DFT results

InGaZnO4 in the amorphous phase, O atom (bonded to 2 In and 1 Zn at 1.90 to 2.19 Å), defect-free quenched configuration #2 by r2SCAN with semicore states (remark: such values missed their lab check; a learned potential made the glass) -> ¹⁷O NMR quadrupolar coupling parameter C_Q 3.83 MHz